Simulation summary

NiSi$_{2}$(111) (Si-terminated)/3C-SiC(111) (Si-terminated) CSL interface with Cl in place of Ni, 1.13 nm² of interface per solute atom, surface cell ratio 9:13, relative rotation 13.9°, residual SiC strain 2.9% / 2.9% by DFT-PBEsol (remark: not checked against measurements; an idealized interface, with no sites tried inside the SiC; the solute relaxes over 1 Å off that site) => segregation energy from a substitutional site in bulk NiSi2 (negative if bound) (most stable site) -2.23 eV